Sr₂LiAgTe₂F₂ in P-4m2; HSE06; energy of mixing from SrLiTeF and SrAgTeF in the P4/nmm structure -6.754 meV/atom